crystal & space group & method & result \\
\hline
VBa$_{2}$Se$_{5}$ & Cm & r2SCAN+rVV10 & stiffness coefficient c$_{11}$ 67.7 GPa; stiffness coefficient c$_{12}$ 26.0 GPa; stiffness coefficient c$_{13}$ 17.4 GPa; stiffness coefficient c$_{22}$ 52.4 GPa; stiffness coefficient c$_{23}$ 25.6 GPa; stiffness coefficient c$_{33}$ 54.6 GPa \\
In$_{2}$Hf & Cmcm & r²SCAN & Hf-5d N(E$_{F}$) per eV per Hf atom 1.03; In-5s N(E$_{F}$) per eV per In atom 0.055; In-5p N(E$_{F}$) per eV per In atom 0.27 \\